We ran HSE06 hybrid DFT on NiIrO4 in I41md and found that its largest absolute integrated magnetization in any Ni atomic sphere is 1.31 Bohr magnetons, its largest absolute integrated magnetization in any Ir atomic sphere is 0.17 Bohr magnetons and its largest absolute integrated magnetization in any O atomic sphere is 0.14 Bohr magnetons. When ZrAgGaAl in Pmmm is calculated with r2SCAN meta-GGA, the formation enthalpy is -0.40 eV/atom. When tetragonal Heusler Rh₂MnSb is calculated with r2SCAN meta-GGA, the DOS(EF) (with SOC) is 0.33 per eV per atom. When the Cu-Au-Zn compound Cu₂Au₅Zn₅ in C2/m is calculated with r2SCAN meta-GGA, the imaginary part of the interband dielectric function at 0.5 eV is 79, the imaginary part of the interband dielectric function at 0.75 eV is 43, the imaginary part of the interband dielectric function at 1 eV is 26, the imaginary part of the interband dielectric function at 1.25 eV is 21, the imaginary part of the interband dielectric function at 1.5 eV is 11 and the imaginary part of the interband dielectric function at 2 eV is 8.3. We ran r2SCAN meta-GGA on the La-Mg-Ir-In compound La₃Mg₃IrIn₂ in P-62m and found that its slope of ln(magnetic moment) vs. ln(volume) is -9.38 and its inverse volume compressibility is 50.8 GPa. When Ba12PtAu6 in R-3 is calculated with r2SCAN meta-GGA, the volume per atom is 43.5 A^3/atom. When the Pd-Cu-Zn compound Pd₅CuZn₆ in Cmmm is calculated with r2SCAN meta-GGA, the volume per atom is 13.7 A^3/atom. We ran r2SCAN meta-GGA on MnPaNSe₂ in P4/nmm and found that its DOS(EF) (with SOC) is 0.17 per eV per atom. When the Ba-Sr-Ca-Zn compound BaSrCa₂Zn in P4/mmm is calculated with r2SCAN meta-GGA, the lightness (L*) is 78, the CIE 1976 a* coordinate is 1, the b* value is -2 and the C* (CIELAB color) is 2. When the barium yttrium boride Ba₂YB₁₈ in P4/mmm is calculated with r2SCAN meta-GGA, the first-neighbor distance r(B–B) is 1.63 Å, the minimum Y–B interatomic distance is 3.05 Å and the minimum Ba–B interatomic distance is 3.09 Å. We ran r2SCAN meta-GGA on the yttrium palladium boride Y₂Pd₆B in Fm-3m and found that its spectral reflectance R(λ) at 450 nm is 51 %, its spectral reflectance R(λ) at 550 nm is 49 %, its spectral reflectance R(λ) at 633 nm is 52 % and its spectral reflectance R(λ) at 650 nm is 53 %. We ran r2SCAN meta-GGA on Na3AlH6 in P21/c and found that its band-gap shift per unit pressure is 136 meV/GPa, its computed band-gap deformation potential dE_g/d ln V is -4.51 eV, its computed derivative of the smallest direct gap with respect to ln V is -4.51 eV and its inverse volume compressibility is 33.2 GPa. We ran r2SCAN meta-GGA on the Hf-Mn-Ni-Al compound HfMnNiAl₅ in I4mm and found that its average Bader charge of Hf is 0.71 e, its average Bader charge of Mn is -1.08 e, its average Bader charge of Ni is -1.91 e and its average Bader charge of Al is 0.46 e. When the Mn-Pd-Au compound Mn₃Pd₃Au₂ in Cmmm is calculated with r2SCAN meta-GGA, the number of electrons in occupied 3d states per Mn atom is 5.4, the occupied Mn 3d band center relative to the Fermi level is -3.76 eV, the number of electrons in occupied 4d states per Pd atom is 9.4, the occupied Pd 4d band center relative to the Fermi level is -3.26 eV, the number of electrons in occupied 5d states per Au atom is 9.7 and the occupied Au 5d band center relative to the Fermi level is -5.31 eV. We ran r2SCAN meta-GGA on the palladium zinc antimonide Pd₁₂ZnSb₃ in P4/mmm and found that its volume per atom is 15.8 A^3/atom. We ran r²SCAN+rVV10 on C₁₀H₈CoN₂O₆V₂ in P-1 and found that its average Bader charge of N is -1.33 e, its average Bader charge of H is 0.10 e, its average Bader charge of Co is 1.44 e, its average Bader charge of V is 2.25 e, its average Bader charge of C is 0.21 e and its average Bader charge of O is -1.02 e. We ran r2SCAN meta-GGA on the Sr-Pd-Al compound Sr₃Pd₂Al₄ in C2/m and found that its stiffness matrix element C44 is 19.7 GPa, its stiffness matrix element C55 is 20.9 GPa, its stiffness matrix element C66 is 26.0 GPa, its stiffness matrix element C15 is -4.8 GPa, its stiffness matrix element C25 is -6.6 GPa and its stiffness matrix element C35 is -2.1 GPa. When the thulium titanium germanide TmTiGe in P4/nmm is calculated with r2SCAN meta-GGA, the electric field gradient (EFG) Vzz at titanium nuclei is -0.35 ×10²¹ V/m², the EFG asymmetry (Ti) is 0.00, the Ti NQCC (absolute value) is 2.06 MHz, the Ti NQR frequency ν_NQR (highest line) is 0.442 MHz, the electric field gradient (EFG) Vzz at germanium nuclei is 1.33 ×10²¹ V/m² and the EFG asymmetry (Ge) is 0.00. When the zinc rhodium fluoride ZnRhF₇ in Imma is calculated with r²SCAN shifted to the HSE06 gap, the static refractive index n(0) is 1.80, the optical dielectric constant is 3.25, the refractive index at a wavelength of 589 nm is 2.00, the birefringence in the long-wavelength limit is 0.118, the 589 nm birefringence is 0.134 and the direct absorption edge (α = 1 μm⁻¹) is 2.23 eV. When the barium bismuth oxide Ba₂Bi₂O₅ in P2₁/c is calculated with r²SCAN with spin–orbit coupling, the r2SCAN Eg w/ SOC is 2.21 eV. We ran r2SCAN meta-GGA on rubidium metaphosphate (RbPO₃) in P2₁/c and found that its stiffness matrix element C44 is 9.7 GPa, its stiffness matrix element C55 is 6.9 GPa, its stiffness matrix element C66 is 24.7 GPa, its stiffness matrix element C15 is -3.5 GPa, its stiffness matrix element C25 is 2.0 GPa and its stiffness matrix element C35 is -3.0 GPa. When claudetite I (arsenic trioxide) is calculated with r²SCAN with spin–orbit coupling, the spin-orbit-induced spin splitting in the valence band is 0.00 meV, the valence-band spin-splitting coefficient α is 0.00 eV Å, the spin splitting ΔCB is 0.00 meV and the k-linear conduction-band spin-splitting coefficient is 0.00 eV Å. We ran r²SCAN shifted to the HSE06 gap on barium indate (Ba₂In₂O₅) in Pmm2 and found that its computed onset energy in excess of the band gap Eg is 1.02 eV, its direct absorption edge (α = 10 μm⁻¹) is 3.37 eV, its absorption coefficient at 589 nm from direct transitions is 0.00 per μm and its ideal solar cell efficiency for a 0.5 μm thick absorber with direct absorption only is 7.2 %. When the bismuth zinc oxide Bi₂ZnO₆ in P4₂/mnm is calculated with r2SCAN meta-GGA, the ρ × λ (worst axis) is 596 ×10⁻¹⁶ Ω m². We ran r²SCAN with spin–orbit coupling on CdInPSe in R3m and found that its SO split-off energy is 0.19 eV, its spin-orbit-induced spin splitting in the valence band is 1 meV and its spin splitting ΔCB is 0.00 meV. When the Hf-Ni-Zn compound HfNiZn in P-62m is calculated with r2SCAN meta-GGA, the g(EF) is 0.63 per eV per atom. We ran r2SCAN meta-GGA on the barium manganese nickel phosphide BaMnNiP₂ in I-4m2 and found that its magnetic moment is 0.60 μB/atom. We ran r2SCAN meta-GGA on the yttrium palladium platinum boride Y₂Pd₄Pt₂B in I4/mmm and found that its electric field gradient (EFG) Vzz at yttrium nuclei is 3.20 ×10²¹ V/m², its EFG asymmetry (Y) is 0.00, its electric field gradient (EFG) Vzz at palladium nuclei is -6.79 ×10²¹ V/m², its EFG asymmetry (Pd) is 0.90, its Pd NQCC (absolute value) is 108 MHz and its Pd NQR frequency ν_NQR (highest line) is 29.1 MHz. We ran HSE06 hybrid DFT on the rubidium sodium uranium chloride Rb₂NaUCl₆ in P2₁/c and found that its computed smallest direct band-gap energy Eg,dir is 3.16 eV. We ran r2SCAN meta-GGA on Mg5RhCu in Cmcm and found that its lightness (L*) is 82, its CIE 1976 a* coordinate is 4, its b* value is -2 and its C* (CIELAB color) is 5. We ran r²SCAN+rVV10 shifted to the HSE06 gap on YbGeBr₄ in P2/m and found that its a-axis refractive index at 589 nm is 2.12, its index of refraction for c-polarized light (589 nm) is 2.72 and its refractive index nb at 589 nm is 2.77. We ran r2SCAN meta-GGA on the U-Ga-Al compound U₂Ga₃Al in P6₃/mmc and found that its average interband ε₂ between 800 and 2500 nm is 51.